| Crystal | Symmetry | System | Functional | Remark | Formation energy from the elements [eV atom⁻¹] |
|---|---|---|---|---|---|
| Nb$_{2}$V$_{2}$Pt | Pm, #6 | Pm-ordered, unlike-pair fraction 55% | revTPSS | doubtful: it includes the strain energy of another functional's geometry | -0.16 |